According to ωB97X-D3(BJ), an intermediate of the gas-phase silylation Pt(acac)2 + SiH4 → Pt(SiH3)(acac) + Hacac (singlet, whose only reacting bonds are the old Pt-O and the new Pt-Si; Hacac: acetylacetone (enol), acac: acetylacetonate) has a distance between the Pt and O atoms whose bond is broken in the reaction of 1.99 angstrom, a Mayer bond order of the reaction's scissile Pt–O bond of 0.92, a distance between the H and Si atoms whose bond is broken in the reaction of 2.57 angstrom, a Mayer bond order of the reaction's scissile H–Si bond of 0.09, a Pt–Si distance (bond formed in the reaction) of 2.30 angstrom and a Mayer bond order of the Pt–Si bond formed in the reaction of 1.01.